First-principles data

Calculations on a loss peak (mostly the O-H stretch of weakly hydrogen-bonded OH bonded to Si; the higher in wavenumber of 2 such) in the infrared difference spectrum (after less before, reacting groups only, field normal to the surface, 20 cm-1 line width) of the step O-H* + SiMe3(NEt2) → O-SiMe2(NEt2)* + CH4 on α-cristobalite SiO2(101) with 4.9 single silanols per nm² (1.6 nm² cell) with r2SCAN+rVV10 (remark: not checked against measurements; the product may have lower forms) yield an equivalent single-line IR intensity of the bleach (peak-height basis, per cell) of 8.4 km/mol.

Calculations on a loss peak (mostly the C-H stretch of CH3 bonded to N; the higher in wavenumber of 2 such) in the infrared difference spectrum (after less before, reacting groups only, field normal to the surface, 20 cm-1 line width) of the step NMe2* + H* → HNMe2 (earlier: HNMe2 dissociates at a bond to H) on pristine Mo(110) slab (1.1 nm² per periodic cell) with r2SCAN+rVV10 (remark: not checked against measurements; the product may have lower forms) yield an equivalent single-line IR intensity of the bleach (peak-height basis, per cell) of 66 km/mol.

Calculations on a loss peak (mostly the Ge-H stretch of GeH bonded to three Si) in the infrared difference spectrum (after less before, reacting groups only, field normal to the surface, 20 cm-1 line width) of the step Cl* + H* → HCl(g) (at two neighbouring top atoms (Ge-Cl and Ge-H)) on otherwise H-covered Si(111) (1.2 nm² cell) with r2SCAN+rVV10 (remark: not checked against measurements; the product may have lower forms) yield an equivalent single-line IR intensity of the bleach (peak-height basis, per cell) of 16 km/mol.

With r2SCAN+rVV10, we obtain for a loss peak (mostly the Mo-O stretch of O bonded to Mo) in the infrared difference spectrum (after less before, reacting groups only, field normal to the surface, 20 cm-1 line width) of the step MoO2Cl* → MoO2* + Cl* (earlier: MoO2Cl2 dissociates at its bond to Cl) on bare anatase (101) face of TiO₂ (1.2 nm² per periodic cell) (remark: not checked against measurements; the product may have lower forms) an equivalent single-line IR intensity of the bleach (peak-height basis, per cell) of 5.4 km/mol.

With r2SCAN+rVV10, we obtain for a loss peak (mostly the O-H stretch of hydrogen-bonded OH bonded to Si) in the infrared difference spectrum (after less before, reacting groups only, field normal to the surface, 20 cm-1 line width) of the step O-H* + MoO2Cl2 → O-MoO2Cl* + HCl on 4H-SiC(0001), with one OH on each top Si atom (1.0 nm² cell) (remark: not checked against measurements; an idealized termination; the product may have lower forms) an equivalent single-line IR intensity of the bleach (peak-height basis, per cell) of 93 km/mol.

With r2SCAN+rVV10, we obtain for a loss peak (mostly the Si-H stretch of SiH3 bonded to O; the higher in wavenumber of 2 such) in the infrared difference spectrum (after less before, reacting groups only, field normal to the surface, 20 cm-1 line width) of the step O-H* + O-SiH3* → (O)2SiH2* + H2 (earlier: SiH3(NiPr2) binds at O-H and loses NiPr2 as HNiPr2) on amorphous InGaZnO4 with 6.9 OH per nm² (1.2 nm² cell) (remark: not checked against measurements; one small patch, and a learned potential made the glass; the product may have lower forms) an equivalent single-line IR intensity of the bleach (peak-height basis, per cell) of 29 km/mol.

Calculations on a loss peak (mostly the C-H stretch of CH3 bonded to N; the 2nd highest in wavenumber of 3 such) in the infrared difference spectrum (after less before, reacting groups only, field normal to the surface, 20 cm-1 line width) of the step NMe2* → NMe* + CH3* (earlier: NMe2 is adsorbed alone) on bare Ru(0001) (1.0 nm² cell) with r2SCAN+rVV10 (remark: not checked against measurements; the product may have lower forms) yield an equivalent single-line IR intensity of the bleach (peak-height basis, per cell) of 7.6 km/mol.